Cu<sub>2</sub>GaAlO<sub>4</sub> (#164)
functional: SevenNet-0 (machine-learned potential)
remark: without LO-TO splitting
top zone-centre optical mode: 751 cm⁻¹

magnesium germanium nitride (#156), +2% biaxial strain in the (0001) plane
functional: GGA-PBEsol
remark: without LO-TO splitting
top zone-centre optical mode: 795 cm⁻¹